First-principles data

Eu3Be3AsP2 (P-62m); r2SCAN+rVV10; density ρ: 6.27 g cm⁻³; decomposition energy ΔEd (compound minus competing phases): 28 meV atom⁻¹; cohesive energy of the solid: 4.19 eV atom⁻¹; DOS at EF: 0.63 per eV per atom
W₃MnB₄ (Amm2, orthorhombic); r²SCAN; shear modulus G: 196 GPa; Young's modulus: 486 GPa
CsLa2CuS4 (C2/m); HSE; calculated minimum direct band gap: 2.93 eV
CsRuCl6 (R-3m); r²SCAN; density ρ: 3.09 g cm⁻³; decomposition energy ΔEd (compound minus competing phases): 2 meV atom⁻¹